DFT results

DFT (PBE) predicts that Ni3Sn2S2 (R-3m) has a formation energy of -0.38 eV per atom. r2SCAN meta-GGA gives Sc₃Ga₂Si (#63) a magnetic moment of 0.00 μB per atom. r2SCAN+U+rVV10 predicts that V2OCl6 (C2/m) has a volume of 21.2 Å³ per atom. r2SCAN meta-GGA gives BeMnCrO₄ (#62) a density of 4.65 g/cm³, an energy above competing phases of 44 meV/atom and a cohesive energy of 5.55 eV/atom.